Relaxed structures from a DFT study of a Si vacancy near the interface of SiO2 on the polar faces of 4H-SiC (model 3)

They can include metastable forms and reference structures, such as a clean host or a free molecule. Learned potentials proposed many of the starting structures, and made any amorphous part.

A periodic cell (C91H8O62Si118, charge -1, net moment 3 μB), relaxed in r2SCAN:
279
Lattice="11.0972 0 0 -0.4268 11.089 0 -0.2774 0.1456 26.3739" pbc="T T T"
C 4.107 4.506 0.607
C 3.256 7.494 0.586
C 8.016 0.798 0.675
C 5.014 1.538 0.704
C 10.113 3.022 0.734
C 7.12 3.776 0.679
C 1.135 5.23 0.746
C 5.493 9.656 0.676
C 0.023 0.061 0.75
C 1.944 2.196 0.761
C 9.279 5.977 0.797
C 6.295 6.718 0.76
C 0.316 8.179 0.796
C 8.493 8.99 0.829
C 2.402 10.42 0.846
Si 3.702 2.764 1.249
Si 9.757 1.273 1.282
Si 6.722 2.04 1.32
Si 0.708 3.509 1.349
Si 8.832 4.252 1.334
Si 5.834 4.992 1.315
Si 2.847 5.748 1.27
Si 4.997 7.951 1.305
Si 4.177 10.898 1.293
Si -0.124 6.462 1.379
Si 8.009 7.21 1.358
Si 2.013 8.667 1.378
Si 10.213 9.453 1.414
Si 7.157 10.195 1.379
Si 1.612 0.554 1.627
C 9.717 1.283 3.202
C 6.715 2.038 3.203
C 3.71 2.776 3.173
C 0.726 3.51 3.24
C 8.832 4.244 3.222
C 5.84 4.992 3.198
C 2.865 5.74 3.175
C 7.995 7.221 3.239
C 4.993 7.954 3.195
C 7.147 10.177 3.249
C 4.161 10.904 3.206
C -0.119 6.461 3.26
C 2.025 8.675 3.26
C 10.161 9.431 3.285
C 1.603 0.552 3.412
Si 8.426 2.517 3.845
Si 5.429 3.274 3.848
Si 2.443 4.013 3.837
Si 4.565 6.227 3.841
Si 6.292 0.324 3.872
Si 3.334 1.063 3.896
Si 0.299 1.801 3.912
Si 10.534 4.739 3.886
Si 7.55 5.476 3.868
Si 1.59 6.952 3.878
Si 9.705 7.7 3.89
Si 6.705 8.441 3.857
Si 3.728 9.183 3.867
Si 0.753 9.894 3.949
Si 8.866 10.659 3.878
C 8.434 2.51 5.736
C 5.442 3.28 5.741
C 2.449 4.013 5.736
C 4.548 6.25 5.721
C 6.704 8.436 5.746
C 6.302 0.331 5.777
C 3.321 1.063 5.776
C 0.313 1.792 5.787
C 10.531 4.733 5.792
C 7.548 5.47 5.758
C 1.58 6.961 5.763
C 9.698 7.698 5.774
C 3.724 9.2 5.756
C 0.746 9.911 5.817
C 8.86 10.649 5.765
Si 1.608 0.561 6.409
Si 9.71 1.283 6.386
Si 6.733 2.079 6.397
Si 3.746 2.795 6.382
Si 0.746 3.518 6.393
Si 8.803 4.227 6.405
Si 2.868 5.739 6.375
Si -0.125 6.463 6.399
Si 7.984 7.191 6.381
Si 4.99 7.951 6.371
Si 2.026 8.679 6.41
Si 10.131 9.414 6.416
Si 7.147 10.155 6.378
Si 4.168 10.92 6.394
Si 5.805 5.039 6.49
C 4.977 7.96 8.246
C 1.612 0.557 8.299
C 9.736 1.257 8.258
C 6.829 2.164 8.316
C 3.747 2.792 8.254
C 0.76 3.506 8.276
C 8.729 4.129 8.321
C 2.851 5.75 8.252
C -0.135 6.44 8.285
C 7.993 7.186 8.253
C 2.02 8.685 8.296
C 10.138 9.408 8.303
C 7.159 10.138 8.258
C 4.193 10.935 8.27
Si 4.214 4.561 8.815
Si 6.234 6.64 8.787
Si 8.036 0.775 8.869
Si 5.045 1.602 8.883
Si 2.062 2.289 8.919
Si 10.151 2.971 8.882
Si 1.173 5.231 8.908
Si 9.233 5.931 8.891
Si 3.295 7.445 8.908
Si 0.311 8.178 8.94
Si 8.434 8.89 8.918
Si 5.448 9.661 8.879
Si 2.471 10.416 8.912
Si -0.521 11.128 8.928
C 7.466 3.452 8.967
C 7.223 3.684 10.486
C 8.026 0.739 10.734
C 4.143 4.474 10.75
C 6.328 6.704 10.706
C 5.005 1.528 10.758
C 2.057 2.273 10.825
C 10.174 2.964 10.755
C 1.179 5.227 10.807
C 9.319 5.965 10.768
C 3.304 7.423 10.818
C 8.464 8.886 10.831
C 5.452 9.639 10.763
C 2.465 10.396 10.807
C -0.527 11.134 10.843
C 0.341 8.193 10.862
Si 6.744 1.999 11.244
Si 5.894 4.956 11.175
Si 8.896 4.218 11.271
Si 1.619 0.547 11.435
Si 9.682 1.271 11.427
Si 3.771 2.779 11.449
Si 0.757 3.5 11.406
Si 2.886 5.683 11.447
Si 8.018 7.141 11.415
Si 5.039 7.897 11.36
Si 7.165 10.115 11.38
Si 4.182 10.882 11.379
Si -0.083 6.462 11.453
Si 2.059 8.683 11.476
Si 10.156 9.419 11.51
C 5.893 4.95 13.027
C 6.738 1.99 13.058
C 8.915 4.233 13.099
C 5.044 7.862 13.243
C 1.621 0.576 13.322
C 0.723 3.504 13.291
C 7.154 10.096 13.258
C 4.206 10.871 13.266
C 9.628 1.284 13.357
C 3.809 2.771 13.44
C 2.884 5.664 13.421
C -0.051 6.471 13.378
C 8.038 7.093 13.351
C 2.093 8.71 13.415
C 10.166 9.444 13.481
Si 6.34 0.327 13.749
Si 0.255 1.781 13.84
Si 8.295 2.642 13.842
Si 5.664 3.291 13.844
Si 7.546 5.249 13.835
Si 4.667 6.106 13.804
Si 6.753 8.335 13.825
Si 3.38 1.015 13.907
Si 10.521 4.742 13.866
Si 3.869 9.142 13.941
Si 2.408 3.905 14.028
Si 1.669 6.982 14.016
Si 9.724 7.664 14.009
Si 8.79 10.645 13.997
Si 0.821 9.979 14.061
C 7.166 3.726 15.074
O 6.462 0.561 15.369
O 4.907 5.893 15.425
O 3.444 0.836 15.535
O 0.112 1.849 15.457
O 10.209 4.798 15.504
H 9.706 7.628 15.494
O 6.718 8.244 15.456
O 4.231 9.124 15.581
O 8.464 10.663 15.636
O 2.07 3.628 15.671
O 1.784 7.197 15.658
O 1.034 10.23 15.714
H 7.16 3.731 16.16
Si 7.109 11.091 16.438
Si 1.038 2.636 16.514
Si 5.555 8.726 16.471
Si 2.421 0.157 16.583
Si 4.732 6.012 17.018
Si 10.526 4.865 17.084
Si 1.883 6.737 17.201
O 1.729 1.436 17.337
O 6.29 9.94 17.264
O 3.194 5.839 17.433
O 7.907 1.18 17.465
O 0.028 3.42 17.51
O 0.596 5.868 17.478
O 5.222 7.498 17.473
O 5.52 4.83 17.771
O 2.753 10.522 17.803
O 9.339 5.466 18.02
O 1.866 7.817 18.411
Si 7.605 1.647 18.959
O 7.044 3.16 19.014
Si 5.732 4.089 19.188
Si 9.646 6.251 19.433
O 10.534 7.627 19.408
Si 2.601 10.52 19.413
O 4.474 3.164 19.624
O 6.532 0.663 19.692
Si 0.939 8.196 19.698
O 8.999 1.588 19.784
O 1.176 9.81 19.81
O 3.849 9.606 19.921
O 8.197 6.668 20
O 3.075 0.925 20.058
O 5.989 5.217 20.315
O 10.435 5.163 20.359
O 5.903 7.87 20.501
Si 3.852 2.171 20.757
Si 6.788 6.545 20.773
Si 4.794 8.922 21.041
O 1.38 7.615 21.157
Si 6.282 0.591 21.305
Si 9.053 1.683 21.392
O 5.029 1.535 21.674
O 2.924 3.04 21.749
O 9.412 3.185 21.824
Si 10.361 4.487 21.824
O 5.59 10.149 21.761
O 10.125 0.657 22.014
O 7.603 1.233 21.986
O 3.836 8.105 22.043
O 2.795 5.686 22.092
Si 2.48 7.266 22.297
O 0.697 4.124 22.447
O 7.115 6.369 22.353
Si 2.3 4.241 22.629
O 9.649 5.559 22.78
O 8.73 9.643 23.265
Si 8.255 5.993 23.428
Si 9.492 11.062 23.46
O 2.014 7.603 23.848
O -0.135 11.028 24.125
O 2.709 4.18 24.209
O 8.655 7.283 24.296
Si 8.045 8.744 24.429
O 9.016 0.842 24.469
O 7.768 4.908 24.491
O 6.438 8.623 24.52
O 5.276 4.148 24.608
O 7.127 2.436 24.667
O 3.952 9.117 24.681
O 5.952 11.108 24.664
O 4.061 6.41 24.754
Si 3.91 4.827 25.119
Si 3.157 7.739 25.056
Si 7.579 1 25.201
Si 6.751 3.885 25.206
Si 5.374 9.682 25.199
Si 0.812 0.402 25.576
O 1.349 1.978 25.71
O 8.526 9.436 25.798
O 1.738 10.56 25.791
H 4.742 1.668 25.979
H 9.871 3.193 26.01
H 0.797 5.367 26.022
H 6.041 6.861 26.04
H 9.035 6.136 26.082
H 0.035 8.331 26.073

A periodic cell (C91H8O62Si118, charge -2, net moment 2 μB), relaxed in r2SCAN:
279
Lattice="11.0972 0 0 -0.4268 11.089 0 -0.2774 0.1456 26.3739" pbc="T T T"
C 4.112 4.481 0.619
C 3.264 7.47 0.59
C 8.021 0.777 0.689
C 5.023 1.512 0.723
C 10.118 2.999 0.745
C 7.124 3.747 0.697
C 5.502 9.629 0.689
C 0.026 0.044 0.757
C 1.953 2.175 0.773
C 1.147 5.207 0.754
C 9.288 5.946 0.803
C 6.303 6.688 0.769
C 0.321 8.156 0.796
C 8.499 8.971 0.831
C 2.407 10.397 0.847
Si 9.758 1.256 1.308
Si 3.713 2.739 1.272
Si 5.84 4.961 1.336
Si 2.858 5.725 1.285
Si 5.005 7.921 1.315
Si 4.183 10.871 1.308
Si 6.727 2.013 1.352
Si 0.715 3.487 1.357
Si 8.838 4.223 1.354
Si -0.115 6.438 1.385
Si 8.021 7.186 1.353
Si 2.018 8.643 1.38
Si 10.22 9.433 1.418
Si 7.163 10.173 1.395
Si 1.618 0.531 1.631
C 9.713 1.268 3.225
C 6.718 2.005 3.232
C 3.724 2.749 3.194
C 0.733 3.489 3.241
C 8.838 4.212 3.238
C 5.853 4.952 3.217
C 2.883 5.715 3.189
C 8.011 7.199 3.23
C 5.002 7.914 3.204
C 4.168 10.871 3.217
C -0.107 6.437 3.262
C 2.031 8.646 3.258
C 10.17 9.412 3.285
C 7.153 10.152 3.26
C 1.608 0.53 3.412
Si 2.447 3.987 3.848
Si 6.297 0.298 3.911
Si 3.339 1.033 3.905
Si 0.303 1.781 3.919
Si 8.408 2.492 3.92
Si 5.448 3.228 3.906
Si 10.539 4.715 3.895
Si 7.568 5.457 3.858
Si 4.587 6.184 3.864
Si 1.604 6.924 3.884
Si 9.72 7.681 3.888
Si 6.717 8.412 3.857
Si 3.736 9.146 3.87
Si 0.763 9.872 3.95
Si 8.872 10.64 3.891
C 2.44 3.992 5.734
C 7.574 5.462 5.738
C 6.721 8.394 5.733
C 3.729 9.135 5.748
C 6.29 0.251 5.798
C 3.33 1.032 5.776
C 0.325 1.778 5.78
C 8.398 2.49 5.811
C 5.461 3.219 5.802
C 10.53 4.721 5.793
C 4.602 6.176 5.766
C 1.605 6.926 5.768
C 9.719 7.683 5.768
C 0.763 9.887 5.812
C 8.867 10.636 5.769
Si 1.614 0.545 6.407
Si 9.714 1.289 6.391
Si 3.735 2.776 6.38
Si 0.734 3.506 6.399
Si 8.8 4.21 6.415
Si 5.901 4.926 6.407
Si 2.892 5.699 6.39
Si -0.106 6.446 6.401
Si 8.008 7.18 6.373
Si 5.015 7.908 6.376
Si 2.035 8.647 6.413
Si 10.145 9.407 6.411
Si 7.151 10.114 6.372
Si 4.161 10.858 6.387
Si 6.692 1.867 6.772
C 9.799 1.274 8.245
C 3.636 2.808 8.239
C 8.031 7.202 8.245
C 7.166 10.08 8.231
C 4.131 10.833 8.243
C 1.621 0.546 8.286
C 0.692 3.53 8.278
C 8.684 4.256 8.325
C 6.025 4.912 8.322
C 2.917 5.709 8.272
C -0.089 6.464 8.28
C 5.015 7.914 8.252
C 2.027 8.654 8.293
C 10.159 9.416 8.286
Si 8.052 0.781 8.656
Si 4.948 1.553 8.679
Si -0.082 0.055 8.92
Si 1.991 2.294 8.914
Si 10.068 3.016 8.891
Si 4.207 4.466 8.906
Si 1.188 5.234 8.915
Si 9.292 5.984 8.897
Si 6.334 6.717 8.88
Si 3.313 7.432 8.918
Si 0.328 8.189 8.94
Si 8.457 8.915 8.902
Si 5.449 9.649 8.859
Si 2.453 10.385 8.907
C 7.259 4.18 8.975
C 7.18 3.864 10.488
C 7.991 0.82 10.583
C 5.004 1.567 10.619
C 6.324 6.753 10.741
C 5.443 9.669 10.732
C -0.111 0.083 10.817
C 2.035 2.304 10.81
C 10.136 3.025 10.757
C 4.158 4.51 10.786
C 1.18 5.258 10.809
C 9.326 6.02 10.767
C 3.302 7.448 10.823
C 8.466 8.945 10.783
C 2.452 10.421 10.792
C 0.341 8.228 10.856
Si 6.726 2.084 11.103
Si 8.869 4.292 11.319
Si 5.895 5.023 11.309
Si 7.161 10.19 11.3
Si 4.181 10.932 11.316
Si 1.603 0.576 11.421
Si 9.648 1.314 11.364
Si 3.77 2.787 11.414
Si 0.733 3.532 11.402
Si 8.032 7.212 11.425
Si 5.03 7.947 11.373
Si 2.878 5.716 11.468
Si -0.085 6.5 11.462
Si 2.054 8.715 11.479
Si 10.147 9.462 11.492
C 6.722 2.057 12.928
C 8.887 4.291 13.149
C 5.882 5.008 13.129
C 5.035 7.917 13.242
C 7.146 10.171 13.18
C 4.195 10.922 13.209
C 1.605 0.61 13.305
C 9.607 1.321 13.287
C 0.71 3.542 13.279
C 8.041 7.202 13.281
C 3.794 2.791 13.394
C 2.87 5.7 13.425
C -0.062 6.516 13.378
C 2.085 8.745 13.418
C 10.161 9.493 13.458
Si 6.335 0.398 13.658
Si 0.226 1.817 13.802
Si 8.253 2.664 13.815
Si 5.665 3.297 13.844
Si 4.652 6.162 13.834
Si 6.762 8.406 13.774
Si 3.367 1.048 13.871
Si 10.505 4.784 13.868
Si 3.865 9.199 13.919
Si 8.777 10.699 13.938
Si 2.399 3.927 14.005
Si 7.54 5.307 14.04
Si 1.65 7.014 14.023
Si 9.693 7.717 13.978
Si 0.803 10.016 14.04
C 7.11 3.543 15.087
O 6.435 0.582 15.289
O 0.081 1.878 15.424
O 6.717 8.352 15.41
O 3.435 0.85 15.502
O 10.285 4.841 15.52
O 4.824 5.977 15.46
H 9.669 7.673 15.464
O 4.211 9.183 15.565
O 8.451 10.732 15.583
O 2.068 3.636 15.653
O 1.766 7.194 15.675
O 1.017 10.251 15.698
H 7.13 3.582 16.168
Si 5.556 8.802 16.433
Si 7.089 11.159 16.369
Si 1.018 2.651 16.48
Si 2.412 0.177 16.552
Si 4.742 6.096 17.048
Si 10.553 4.886 17.098
Si 1.884 6.766 17.224
O 6.276 10.024 17.228
O 1.711 1.45 17.303
O 7.879 1.238 17.422
O 0.027 3.423 17.509
O 3.218 5.923 17.52
O 5.251 7.586 17.465
O 0.633 5.858 17.554
O 5.546 4.913 17.794
O 2.737 10.549 17.788
O 9.358 5.49 18.031
O 1.833 7.883 18.404
Si 7.596 1.67 18.924
O 7.049 3.189 19.022
Si 5.742 4.128 19.184
Si 9.648 6.279 19.438
O 10.521 7.665 19.433
Si 2.595 10.547 19.394
O 4.476 3.201 19.606
O 6.522 0.69 19.666
Si 0.927 8.238 19.705
O 8.991 1.575 19.755
O 1.171 9.851 19.829
O 3.839 9.626 19.908
O 3.083 0.955 20.039
O 8.195 6.684 20.008
O 5.995 5.226 20.347
O 10.437 5.201 20.379
O 5.898 7.885 20.505
Si 3.858 2.203 20.733
Si 6.788 6.563 20.782
Si 4.786 8.944 21.026
O 1.379 7.643 21.161
Si 6.279 0.615 21.277
Si 9.057 1.671 21.361
O 5.034 1.567 21.654
O 2.927 3.063 21.733
O 5.582 10.175 21.74
O 9.439 3.167 21.788
Si 10.36 4.487 21.822
O 10.116 0.639 22.001
O 7.605 1.242 21.964
O 3.832 8.131 22.038
O 2.796 5.703 22.088
Si 2.481 7.284 22.293
O 0.7 4.14 22.448
O 7.118 6.4 22.365
Si 2.303 4.257 22.622
O 9.626 5.516 22.807
O 8.743 9.627 23.267
Si 8.242 5.99 23.444
Si 9.493 11.055 23.454
O 2.027 7.597 23.853
O -0.133 11.034 24.121
O 2.707 4.18 24.203
O 8.671 7.273 24.309
Si 8.057 8.734 24.434
O 9.014 0.824 24.467
O 7.722 4.922 24.509
O 6.449 8.612 24.524
O 5.263 4.098 24.628
O 7.15 2.426 24.677
O 3.965 9.095 24.692
O 5.954 11.096 24.681
O 4.072 6.385 24.761
Si 3.908 4.804 25.13
Si 3.169 7.717 25.063
Si 7.586 0.985 25.216
Si 6.744 3.864 25.226
Si 5.384 9.664 25.214
Si 0.813 0.391 25.582
O 1.361 1.963 25.717
O 8.53 9.433 25.801
O 1.738 10.543 25.791
H 4.755 1.647 25.998
H 9.869 3.167 26.02
H 0.818 5.347 26.029
H 6.041 6.82 26.048
H 9.049 6.09 26.088
H 0.038 8.308 26.072

A periodic cell (C91H8O62Si118, charge +2), relaxed in HSE06:
279
Lattice="11.0972 0 0 -0.4268 11.089 0 -0.2774 0.1456 26.3739" pbc="T T T"
C 4.11 4.474 0.624
C 3.267 7.462 0.605
C 8.025 0.77 0.69
C 5.019 1.506 0.724
C 7.126 3.745 0.696
C 5.499 9.624 0.701
C 0.029 0.039 0.769
C 1.948 2.165 0.776
C 10.122 2.995 0.754
C 1.148 5.202 0.774
C 9.289 5.945 0.815
C 6.303 6.687 0.783
C 0.324 8.149 0.813
C 8.504 8.96 0.826
C 2.4 10.392 0.849
Si 9.762 1.246 1.286
Si 6.73 2.008 1.313
Si 3.706 2.734 1.252
Si 8.838 4.221 1.334
Si 5.836 4.957 1.312
Si 2.862 5.721 1.281
Si 5 7.917 1.311
Si 4.177 10.861 1.288
Si 0.717 3.481 1.359
Si -0.113 6.433 1.387
Si 8.022 7.185 1.352
Si 2.021 8.636 1.38
Si 10.221 9.428 1.411
Si 7.167 10.162 1.371
Si 1.615 0.523 1.635
C 9.717 1.261 3.226
C 6.717 1.998 3.219
C 3.717 2.743 3.195
C 8.841 4.213 3.241
C 5.854 4.952 3.218
C 2.884 5.708 3.206
C 8.012 7.197 3.243
C 5.002 7.91 3.219
C 4.157 10.862 3.214
C 0.734 3.484 3.26
C -0.106 6.433 3.28
C 2.031 8.641 3.274
C 10.171 9.408 3.296
C 7.16 10.141 3.253
C 1.605 0.525 3.429
Si 6.29 0.27 3.834
Si 8.422 2.49 3.843
Si 5.435 3.231 3.827
Si 2.448 3.983 3.841
Si 7.57 5.46 3.835
Si 6.716 8.408 3.843
Si 3.335 1.026 3.888
Si 0.303 1.776 3.913
Si 10.544 4.714 3.886
Si 4.586 6.183 3.852
Si 1.606 6.919 3.881
Si 9.722 7.68 3.881
Si 3.734 9.138 3.86
Si 0.762 9.865 3.947
Si 8.874 10.632 3.872
C 7.577 5.475 5.733
C 6.717 8.405 5.742
C 6.287 0.253 5.75
C 3.325 1.025 5.779
C 0.31 1.774 5.796
C 8.409 2.496 5.79
C 5.45 3.227 5.776
C 2.449 3.98 5.75
C 10.53 4.714 5.807
C 4.609 6.167 5.777
C 1.612 6.92 5.781
C 9.722 7.684 5.777
C 3.734 9.135 5.76
C 0.761 9.883 5.825
C 8.863 10.634 5.77
Si 6.705 1.958 6.311
Si 7.157 10.115 6.349
Si 1.602 0.537 6.398
Si 9.71 1.269 6.374
Si 3.725 2.755 6.362
Si 0.738 3.499 6.395
Si 8.801 4.244 6.394
Si 5.92 4.951 6.385
Si 2.894 5.693 6.388
Si -0.101 6.448 6.392
Si 8.013 7.199 6.356
Si 5.016 7.905 6.367
Si 2.034 8.643 6.409
Si 10.145 9.405 6.407
Si 4.15 10.854 6.362
C 9.677 1.302 8.245
C 3.756 2.768 8.239
C 8.026 7.223 8.245
C 7.141 10.118 8.236
C 4.154 10.85 8.242
C 1.596 0.557 8.294
C 0.717 3.517 8.284
C 8.641 4.253 8.332
C 6.07 4.865 8.332
C 2.93 5.691 8.279
C -0.087 6.458 8.283
C 5.015 7.895 8.256
C 2.035 8.654 8.3
C 10.147 9.428 8.3
Si 8.016 0.717 8.829
Si 4.931 1.47 8.849
Si 10.982 0.062 8.935
Si 2.019 2.282 8.927
Si 10.081 3.018 8.906
Si 4.214 4.461 8.925
Si 1.196 5.23 8.926
Si 9.3 6.034 8.908
Si 6.351 6.748 8.892
Si 3.309 7.42 8.932
Si 8.458 8.927 8.923
Si 5.439 9.627 8.88
Si 2.435 10.386 8.917
C 7.272 4.214 8.983
Si 0.328 8.197 8.954
C 7.191 3.878 10.442
C 7.993 0.804 10.671
C 5.006 1.558 10.693
C 6.325 6.755 10.742
C 5.44 9.664 10.75
C 10.978 0.086 10.832
C 2.05 2.305 10.82
C 10.153 3.008 10.756
C 4.143 4.501 10.787
C 1.179 5.259 10.815
C 9.332 6.028 10.766
C 3.301 7.445 10.831
C 8.456 8.931 10.823
C 2.458 10.426 10.798
C 0.34 8.233 10.864
Si 6.73 2.079 11.164
Si 8.911 4.286 11.275
Si 5.86 5.031 11.27
Si 1.606 0.577 11.438
Si 9.668 1.315 11.417
Si 0.747 3.536 11.415
Si 5.018 7.942 11.393
Si 7.146 10.157 11.367
Si 4.177 10.905 11.372
Si 3.76 2.798 11.466
Si 2.87 5.722 11.489
Si -0.07 6.508 11.477
Si 8.029 7.19 11.453
Si 2.054 8.718 11.494
Si 10.152 9.46 11.521
C 6.728 2.075 12.968
C 8.901 4.292 13.083
C 5.871 5.017 13.071
C 7.144 10.152 13.226
C 4.203 10.927 13.241
C 1.607 0.619 13.308
C 9.603 1.333 13.324
C 0.708 3.547 13.281
C 5.034 7.912 13.251
C 3.805 2.804 13.425
C 2.874 5.702 13.433
C -0.054 6.519 13.385
C 8.031 7.141 13.361
C 2.089 8.758 13.411
C 10.156 9.492 13.466
Si 6.341 0.398 13.706
Si 0.238 1.825 13.83
Si 8.281 2.692 13.806
Si 5.656 3.336 13.837
Si 6.742 8.392 13.832
Si 3.364 1.05 13.909
Si 10.51 4.79 13.879
Si 7.539 5.294 13.855
Si 4.647 6.166 13.852
Si 3.863 9.199 13.945
Si 2.391 3.938 14.035
Si 1.664 7.035 14.041
Si 9.721 7.717 14.019
Si 8.778 10.695 13.983
Si 0.812 10.025 14.064
C 7.16 3.743 15.047
O 6.502 0.681 15.303
O 0.078 1.894 15.433
O 4.913 5.943 15.445
O 6.712 8.305 15.447
O 3.429 0.851 15.521
O 10.159 4.838 15.492
H 9.7 7.691 15.498
O 2.052 3.642 15.647
O 4.234 9.19 15.56
O 8.449 10.716 15.603
O 1.804 7.267 15.659
O 1.014 10.276 15.695
H 7.16 3.722 16.131
Si 7.105 11.176 16.414
Si 1.007 2.669 16.505
Si 5.548 8.79 16.467
Si 2.403 0.188 16.59
Si 4.734 6.067 17.05
Si 10.501 4.911 17.082
Si 1.878 6.785 17.212
O 6.262 10.034 17.209
O 1.704 1.471 17.308
O 7.911 1.25 17.438
O 0.593 5.901 17.403
O 3.192 5.892 17.422
O 0.001 3.461 17.482
O 5.215 7.567 17.46
O 5.526 4.891 17.789
O 2.717 10.547 17.802
O 9.336 5.52 18.021
O 1.841 7.84 18.427
Si 7.613 1.683 18.95
O 7.045 3.192 18.995
Si 5.736 4.117 19.198
O 10.526 7.65 19.421
Si 2.588 10.543 19.423
Si 9.624 6.288 19.453
O 4.474 3.191 19.606
O 6.545 0.689 19.663
Si 0.923 8.222 19.724
O 9.009 1.599 19.764
O 1.169 9.832 19.825
O 3.84 9.626 19.907
O 3.073 0.954 20.043
O 8.175 6.71 19.999
O 5.998 5.228 20.334
O 10.397 5.187 20.367
O 5.871 7.873 20.513
Si 3.857 2.196 20.741
Si 6.777 6.567 20.786
Si 4.778 8.947 21.036
O 1.369 7.63 21.174
Si 6.289 0.61 21.274
Si 9.068 1.67 21.372
O 5.041 1.558 21.642
O 2.939 3.064 21.741
O 5.589 10.173 21.734
O 9.456 3.156 21.813
Si 10.361 4.483 21.819
O 10.119 0.625 22.005
O 7.613 1.238 21.962
O 2.815 5.71 22.102
O 3.812 8.157 22.053
Si 2.481 7.284 22.298
O 0.711 4.157 22.426
O 7.122 6.391 22.363
Si 2.308 4.262 22.611
O 9.632 5.51 22.808
O 8.767 9.608 23.286
Si 8.247 5.981 23.434
Si 9.502 11.041 23.45
O 2.033 7.584 23.869
O -0.128 11.037 24.132
O 2.7 4.184 24.203
O 8.667 7.251 24.326
Si 8.076 8.718 24.441
O 9.021 0.794 24.482
O 7.726 4.92 24.512
O 5.258 4.08 24.645
O 6.469 8.616 24.558
O 7.161 2.42 24.691
O 3.968 9.088 24.718
O 5.943 11.097 24.705
O 4.086 6.38 24.793
Si 3.903 4.796 25.114
Si 3.175 7.707 25.056
Si 7.59 0.974 25.201
Si 6.748 3.862 25.206
Si 5.389 9.658 25.211
Si 0.817 0.389 25.579
O 1.36 1.958 25.753
O 8.559 9.396 25.823
O 1.733 10.542 25.82
H 4.747 1.638 26
H 9.881 3.167 26.031
H 0.819 5.339 26.05
H 9.045 6.105 26.099
H 6.042 6.831 26.062
H 0.043 8.296 26.089
